| formula | system | method | remark | binding energy of the Mo 3d5/2 photoemission line (zero at the Fermi level, calibrated using one measured line) [eV] | E_B(Mo 3d5/2) − E_B(substrate Mo 3d5/2) [eV] | Mo 3d5/2 CLS in the initial-state approximation, relative to the substrate peak [eV] | final-state (screening) contribution to the Mo 3d5/2 binding energy shift from the substrate line [eV] |
|---|---|---|---|---|---|---|---|
| clean Mo(110) surface | surface Mo atom (bonded to 10 Mo, and to Si of the adsorbate; level with the adsorbate-free surface's top heavy atom; one of 2 alike) beside reacted Si(nPr)Cl3 (split into C3H7Si (on Mo) and 3 × Cl (on Mo)), surface coverage 0.89 nm⁻² | r²SCAN ΔSCF on r²SCAN+rVV10 geometries | its lab check passed, but had no case like this; other products may be lower | 227.58 | -0.31 | -0.28 | -0.03 |